DFT results

When the etch step (*Si)GeH3 → *SiH + GeH2(g) (GeH2 leaving) on Si(111) with one H bonded to every outermost Si atom (in-plane supercell area: 1.15 nm2) is calculated with r²SCAN+rVV10 (remark: the saddle covers only part of the step), the ΔZPE of the barrier is -0.08 eV.